DFT results

Formula & Symmetry & System & Functional & Remark & Log10 of the solubility in C atoms per host atom (100 °C) & Log10 of the solubility in C atoms per host atom (400 °C) & Log10 of the solubility in C atoms per host atom (800 °C) \\
\hline
Ag & Fm$\bar{3}$m, cubic & interstitial C, P_CH$_{4}$ = P_H$_{2}$ = 1 bar, solid solution only, compounds not considered & r2SCAN & this method missed its lab check on heats of solution & -62.7 & -32.3 & -17.9 \\
RuTi & Pm$\bar{3}$m, cubic & interstitial C, P_CH$_{4}$ = P_H$_{2}$ = 1 bar, solid solution only, compounds not considered & r2SCAN & not checked against measurements & -27.2 & -12.7 & -5.7 \\